Calculated properties

Task: estimate the DFT-PBEsol result for KRb3Pd2H4 in No. 38 (-2.4% uniaxial strain along [010], other dimensions held).
Answer: lowest zone-center optical phonon frequency (negative if imaginary) 35.48 1/cm

Task: estimate the MACE-MPA-0 (machine-learned potential) result for Mg2Zn2STe3 in No. 25.
Answer: lowest zone-center optical phonon frequency (negative if imaginary) 43.21 1/cm

Task: estimate the rVV10 result for ZrMoSe3Te in P3m1 (-1% biaxial strain in the (0001) plane).
Answer: lowest zone-center optical phonon frequency (negative if imaginary) 18.29 1/cm

Q: What does r²SCAN+D3(BJ) give for Al3GaP2As2 in Amm2 (+1.6% uniaxial strain along [100], other dimensions held)?
A: The lowest zone-center optical phonon frequency (negative if imaginary) is 81.89 1/cm, the direction-averaged optical dielectric constant is 8.387 and the static refractive index n(0) averaged over directions is 2.896.